First-principles data

## amorphous SiO2 surface bearing 4.1 OH groups per nm², reaction O-H* + MoCl5 → O-MoCl4* + HCl at a full inhibitor layer of trimethoxy(propyl)silane (bound by Si(nPr)(OMe)3 + H* → SiC5H13O2* + CH4O; 2.8 per nm²), less one molecule per cell,, 1.45 nm² periodic slab, gas held at 10 Pa
transition-state theory on rev-vdW-DF2//r²SCAN+rVV10 results
remark: not checked against measurements; one patch of a glass that a learned potential made; the slab has a lower form; with estimated vibrations
Arrhenius activation energy of the reaction from the adsorbed state (400 °C): 1.06 eV
log10 of the rate constant of the reaction from the adsorbed state in s⁻¹ (400 °C): 5.3
log10 of the reverse rate constant in s⁻¹ (400 °C): 9.4
Arrhenius activation energy of desorption of the gaseous product (400 °C): 0.17 eV
log10 of the rate constant of desorption of the gaseous product in s⁻¹ (400 °C): 13.1
log10 of the reaction probability per collision (400 °C): -5.7